Q: What does DFT (r2SCAN) give for the (1 1 0) face of TaAu4 intermetallic [I4/mmm, No. 139] (4.1 Å thick film)?
A: The E_vac − EF is 4.93 eV.

Task: estimate the DFT (PBEsol) result for a slab cut parallel to the (001) plane of hafnium silicide (HfSi) (≈8-Å-thick layer).
Answer: E_vac − EF 4.10 eV

Task: estimate the HSEsol result for the (1 1 1) face of nickel arsenide (Ni2As) [Fm-3m, No. 225] (12.5 Å thick film).
Answer: E_vac − EF 4.82 eV

Task: estimate the DFT (LDA) result for the (1 0 0) face of nickel hafnium germanide (Ni2HfGe2) [P4/nmm, No. 129] (3.8 Å thick film).
Answer: E_vac − EF 4.68 eV